Simulation summary

With GGA-PBEsol, we obtain for neutral antisite Rh on the Mn sublattice in a sheet of Mn3RhTe8 (36-site supercell) a work function Φ of 4.70 eV.

Calculations on a (100)-oriented Cu2O5Y2 surface [No. 12] (11.5-Å-thick slab) with r2SCAN+D3(BJ) yield a work function Φ of 4.90 eV.

Calculations on a (100)-oriented FePt2W surface [No. 139] (7.5-Å-thick slab) with r²SCAN yield a work function Φ of 5.02 eV.

Calculations on an isolated sheet of Nb2PdTe6 [No. 12] (2 layers thick) with HSE06+D3(BJ) yield a work function Φ of 4.88 eV.

With r²SCAN, we obtain for a (100)-oriented CoPd2 surface [No. 12] (4.8-Å-thick slab) a work function Φ of 4.77 eV.

Calculations on a slab model of the (10-11) surface of Fe3GeSn (thickness ≈ 8 Å, indices referred to the ordered cell) with r²SCAN (remark: doubtful) yield a work function Φ of 4.67 eV.

With r²SCAN, we obtain for a (100)-oriented Al3Co surface [No. 136] (15.5-Å-thick slab) a work function Φ of 4.35 eV.

Calculations on a (100)-oriented AgAuCaPd surface [No. 119] (8.3-Å-thick slab) with r²SCAN yield a work function Φ of 3.32 eV.

Calculations on a (100)-oriented CuFeO3SSr2 surface [No. 129] (9.6-Å-thick slab) with r²SCAN yield a work function Φ of 3.27 eV.

With GGA-PBEsol, we obtain for a (101)-oriented Ni5Sc4Zr surface [No. 123] (12.2-Å-thick slab) a work function Φ of 3.80 eV.

With GGA-PBEsol, we obtain for a (100)-oriented Cu2Ni5Ti surface [No. 139] (3.6-Å-thick slab) a work function Φ of 4.82 eV.

Calculations on a (110)-oriented NiRh8 surface [No. 139] (11.3-Å-thick slab) with r²SCAN yield a work function Φ of 5.10 eV.

Calculations on the (100) surface of Cu8Al3 [C2/m] (11.9 Å film) with GGA-PBEsol yield a work function Φ of 4.49 eV.

Calculations on a (001)-oriented O4TaV surface [No. 14] (5.0-Å-thick slab) with GGA-PBEsol yield a work function Φ of 4.44 eV.

Calculations on a (010)-oriented Ni2Si surface [No. 59] (9.4-Å-thick slab) with MGGAC yield a work function Φ of 5.11 eV. In the lab, Ni2Si (Pnma) shows a work function of 4.9 eV.

With GGA-PBEsol, we obtain for a (100)-oriented B3W2 surface [No. 44] (12.1-Å-thick slab) a work function Φ of 5.09 eV.

Calculations on a (001)-oriented CrB-type SiY surface (22.8-Å-thick slab) with LDA yield a work function Φ of 3.39 eV.

Calculations on a (010)-oriented ordered Hf0.5Ti0.5Ni surface [No. 11] (5.9-Å-thick slab) with r²SCAN yield a work function Φ of 4.03 eV.

Calculations on a (0001)-oriented MnNi3 surface [No. 166] (16.2-Å-thick slab) with r²SCAN yield a work function Φ of 4.60 eV.

Calculations on the (10-11) surface of La2PtAl6Si4 [R-3m] (3.6 Å film) with HSE yield a work function Φ of 4.10 eV.

With r2SCAN+rVV10, we obtain for a (100)-oriented Ag6MgPd2 surface [No. 12] (11.5-Å-thick slab) a work function Φ of 4.19 eV.

Calculations on a (001)-oriented GeS2Sc3 surface [No. 71] (11.2-Å-thick slab) with HSE yield a work function Φ of 2.48 eV.

With r²SCAN, we obtain for a (010)-oriented P6Sc5Zr surface [No. 12] (5.6-Å-thick slab) a work function Φ of 3.92 eV.

With GGA-PBEsol, we obtain for a (100)-oriented Au2CuSn3 surface [No. 12] (19.5-Å-thick slab) a work function Φ of 4.63 eV.

Calculations on a (001)-oriented Ag2Au5Pd2 surface [No. 12] (8.1-Å-thick slab) with rev-vdW-DF2 yield a work function Φ of 5.14 eV.

Calculations on a (001)-oriented AlNi4 surface [No. 87] (7.1-Å-thick slab) with MVS yield a work function Φ of 4.85 eV.

Calculations on the (110) surface of Sr2PdAg [Fm-3m] (7.9 Å film) with mTASK yield a work function Φ of 1.65 eV.

With r2SCAN+D3(BJ), we obtain for a (110)-oriented CrB-type GeY surface [No. 63] (7.9-Å-thick slab) a work function Φ of 2.33 eV.

With HSE, we obtain for a (010)-oriented ordered Hf0.25Zr0.5Ti0.25N surface [No. 12] (4.7-Å-thick slab) a work function Φ of 3.00 eV.

With r²SCAN, we obtain for a neutral vacancy on the Ga sublattice (next to 1 In and 3 Te) in a sheet of GaIn2Se2Te (36-site supercell) (remark: doubtful) a work function Φ of 5.60 eV.

Calculations on a (10-10)-oriented Rh3Y2Zr surface [No. 164] (4.1-Å-thick slab) with HSE (remark: doubtful) yield a work function Φ of 3.00 eV.

With LDA, we obtain for the (100) surface of Rh3GeBi2 [Cmc21] (11.6 Å film) a work function Φ of 4.55 eV.